DFT results

We ran r2SCAN+rVV10 on Na2MgPaTe4 (space group P2/m) and found that its electrons per atom (filled shells, Pa 6d) is 2.5, its electrons per atom (filled shells, Pa 5f) is 1.9, its band centre from the valence band top (filled shells, Pa 5f) is -0.72 eV, its electrons per atom (filled shells, Te 5s) is 1.7, its band centre from the valence band top (filled shells, Te 5s) is -10.83 eV and its electrons per atom (filled shells, Te 5p) is 4.8.
When K₂NiBr₂Cl₂ (space group Fmmm) is calculated with r2SCAN+U+rVV10, the electrons per atom (filled shells, K 3p) is 6.0, the band centre from the valence band top (filled shells, K 3p) is -12.02 eV, the electrons per atom (filled shells, Ni 3d) is 8.2, the band centre from the valence band top (filled shells, Ni 3d) is -3.97 eV, the electrons per atom (filled shells, Br 4p) is 5.6 and the band centre from the valence band top (filled shells, Br 4p) is -1.27 eV.
When Mn₂FeO₄ (space group C2/c) is calculated with r2SCAN+U, the electrons per atom (filled shells, Mn 3d) is 5.0, the band centre from the valence band top (filled shells, Mn 3d) is -3.53 eV, the electrons per atom (filled shells, Fe 3d) is 5.7, the band centre from the valence band top (filled shells, Fe 3d) is -6.59 eV, the electrons per atom (filled shells, O 2p) is 5.2 and the band centre from the valence band top (filled shells, O 2p) is -4.16 eV.
We ran r2SCAN on RbOsV2O8 (space group P-1) and found that its electrons per atom (filled shells, Rb 4p) is 6.0, its band centre from the valence band top (filled shells, Rb 4p) is -9.17 eV, its electrons per atom (filled shells, Os 5d) is 5.1, its band centre from the valence band top (filled shells, Os 5d) is -4.59 eV, its electrons per atom (filled shells, V 3d) is 3.0 and its band centre from the valence band top (filled shells, V 3d) is -4.05 eV.
We ran r2SCAN on CoRh₄Ga₃ (space group Pmmm) and found that its electrons per atom (filled shells, Co 3d) is 7.6, its band centre from the Fermi level (filled shells, Co 3d) is -2.36 eV, its electrons per atom (filled shells, Rh 4d) is 8.4, its band centre from the Fermi level (filled shells, Rh 4d) is -2.82 eV, its electrons per atom (filled shells, Ga 4s) is 1.0 and its band centre from the Fermi level (filled shells, Ga 4s) is -7.82 eV.
We ran r2SCAN+U on LiAgCoF₆ (space group C2/c) and found that its electrons per atom (filled shells, Ag 4d) is 9.3, its band centre from the valence band top (filled shells, Ag 4d) is -2.09 eV, its electrons per atom (filled shells, Co 3d) is 6.6, its band centre from the valence band top (filled shells, Co 3d) is -4.89 eV, its electrons per atom (filled shells, F 2p) is 5.7 and its band centre from the valence band top (filled shells, F 2p) is -3.00 eV.
We ran r2SCAN on MnCoRh4Ga2 (space group P4/mmm) and found that its electrons per atom (filled shells, Ga 4s) is 1.2, its band centre from the Fermi level (filled shells, Ga 4s) is -7.40 eV, its electrons per atom (filled shells, Ga 4p) is 2.3 and its band centre from the Fermi level (filled shells, Ga 4p) is -3.98 eV.
When La₅V₃O₇S₆ (space group Pmmn) is calculated with r2SCAN, the electrons per atom (filled shells, La 5d) is 1.2, the band centre from the Fermi level (filled shells, La 5d) is -4.33 eV, the electrons per atom (filled shells, La 4f) is 0.2, the band centre from the Fermi level (filled shells, La 4f) is -3.38 eV, the electrons per atom (filled shells, V 3d) is 3.2 and the band centre from the Fermi level (filled shells, V 3d) is -3.34 eV.